DFT results

When Ga-site Ti at the 30° As-core Shockley partial in gallium(III) arsenide (GaAs) [F-43m] (Burgers vector 1/6⟨112⟩, line along ⟨110⟩, glide plane (111), core structure: glide set, with its core atoms paired along the line, one defect per 16.0 Å of line) is calculated with DFT (r2SCAN) (remark: this method missed its lab check in Si; includes the potential of a charged line, which depends on the cell), the binding energy to the dislocation (positive = attractive) at a Fermi level 0.1 eV above the VBM is 0.20 eV and the binding energy to the dislocation (positive = attractive) at a Fermi level 0.65 eV above the VBM is 0.98 eV.
We ran HSE06 on r²SCAN geometries on interstitial N at the C core of the basal 30° Shockley partial in SiC [P63mc] (4H polytype, Burgers vector 1/3⟨1-100⟩, line along ⟨11-20⟩, glide plane (0001), core structure: glide set, with its core atoms paired along the line, one defect per 12.3 Å of line) (remark: the same calculation in r2SCAN missed its lab check in Si; the core shifts or is rebuilt, so it depends on the defects' spacing) and found that its binding energy to the dislocation (positive = attractive) at a Fermi level 0.46 eV above the VBM is 3.50 eV and its binding energy to the dislocation (positive = attractive) at a Fermi level 2.39 eV above the VBM is 3.27 eV.
When Zn substituting for Si at the Lomer dislocation in elemental silicon (Si) [Fd-3m] (Burgers vector 1/2⟨110⟩, line along ⟨110⟩, glide plane (001), core structure: 5/7 ring, one defect per 15.4 Å of line) is calculated with HSE06 on r²SCAN geometries (remark: the same calculation in r2SCAN missed its lab check; may be much too strong, as the cell's other dislocations add to the shear; the crystal between the cell's cores is strongly sheared), the binding energy to the dislocation (positive = attractive) at a Fermi level 0.23 eV above the VBM is 1.20 eV and the binding energy to the dislocation (positive = attractive) at a Fermi level 0.93 eV above the VBM is 1.36 eV.
We ran HSE06 on r²SCAN geometries on Ni on Ge's site at the perfect screw dislocation in Ge [Fd-3m] (Burgers vector 1/2⟨110⟩, line along ⟨110⟩, core structure: glide set, reconstructed with a double period, one defect per 16.1 Å of line) (remark: the same calculation in r2SCAN missed its lab check in Si; an electronic state is unsure) and found that its E<sub>b</sub> to the dislocation (q = -1, E<sub>b</sub> > 0 attractive) is 1.09 eV and its E<sub>b</sub> to the dislocation (q = 0, E<sub>b</sub> > 0 attractive) is 1.29 eV.
When In-site Fe at the 90° P-core Shockley partial in indium(III) phosphide (InP) [F-43m] (Burgers vector 1/6⟨112⟩, line along ⟨110⟩, glide plane (111), core structure: glide set, with the double-period reconstruction, one defect per 16.7 Å of line) is calculated with DFT (r2SCAN) (remark: this method missed its lab check in Si; includes the potential of a charged line, which depends on the cell), the E<sub>b</sub> to the dislocation (q = -1, E<sub>b</sub> > 0 attractive) is 0.52 eV.
When Nb_Al at the 60° 1/2⟨110⟩ dislocation in aluminium (Al) [Fm-3m] (b = 1/2⟨110⟩, ξ ∥ ⟨110⟩, (111) glide plane, defect repeated periodically every 8.5 Å along the line) is calculated with DFT (PBEsol) (remark: the same calculation in r2SCAN missed its lab check; only the best place tried, as it's hardly bound or is repelled), the defect–dislocation interaction energy, with attraction counted as positive is -0.02 eV.